First-principles data

GaRh2Sn3 in No. 65 by r2SCAN -> formation energy -0.38 eV per atom
NaO6SbTe in No. 74 by r2SCAN -> formation energy -1.43 eV per atom
AgCu3Cl4 in P-43m by r2SCAN+rVV10 -> formation energy -0.57 eV per atom
Ce4Li2N4Se3 in No. 166 by r2SCAN+rVV10 -> formation energy -1.80 eV per atom
Li2NO2P in No. 36 by r2SCAN -> formation energy -2.05 eV per atom
Br3CdPb in No. 148 by r2SCAN+rVV10 -> formation energy -0.80 eV per atom
Ac2SbTe in R-3m by r2SCAN -> formation energy -1.69 eV per atom
BaIrP in No. 198 by r2SCAN+rVV10 -> formation energy -1.08 eV per atom